First-principles data

Formula, Space group, System, Functional, Remark, Result, measured
FeCrB7C, #6, -, PBEsol, -, D(E) averaged from about 0.2 eV below to about 0.2 eV above EF 0.368 states/eV per atom, -
Mn2Fe2N, #65, -1.5% uniaxial strain along [001], PBEsol, doubtful, net magnetic moment μ 1.54 μB per atom, -
zirconium(IV) silicate, #216, -, PBE, doubtful, heat of formation -2.99 eV/atom, "ZrSiO4 (zircon, I41/amd): formation enthalpy = -2033.4 kJ/mol (298 K)"
TiTa3Co8, P-4m2, -, MACE-MPA-0 (machine-learned potential), -, G_Hill 74.98 GPa; isotropic Young's modulus in the Voigt–Reuss–Hill (VRH) scheme 202.4 GPa; elastic constant C11 329.8 GPa; elastic constant C12 159.9 GPa; elastic constant C13 182.2 GPa; elastic constant C33 311.4 GPa, -
Au2In, #194, -, PBE, doubtful: it includes the strain energy of another functional's geometry, heat of formation -0.07 eV/atom, -
MoTaNbC3, #107, -, PBE, doubtful: it includes the strain energy of another functional's geometry, heat of formation -0.37 eV/atom, -
TmZn, Pm-3m, -, LDA, -, net magnetic moment μ 0.59 μB per atom, -
In2AsBi, #115, -, r²SCAN, -, average volume per atom 26.5 Å³/atom, -
Pt2ZnAg, #123, -2% biaxial strain in the (001) plane, PBE, without LO-TO splitting, highest Γ-point phonon frequency 211 1/cm, -
Mg14SnSb, #38, -1.6% biaxial strain in the (001) plane, PET-OMat-S (machine-learned potential), -, average volume per atom 22.7 Å³/atom, -
WReSe4, #187, -, PBE, doubtful: it includes the strain energy of another functional's geometry, heat of formation -0.29 eV/atom, -
Bi2Pd, #139, -, PBE+D3(BJ), -, D(E) averaged from about 0.2 eV below to about 0.2 eV above EF 0.417 states/eV per atom; mean magnitude of the group velocity on the Fermi surface 8.800 10⁵ m/s, -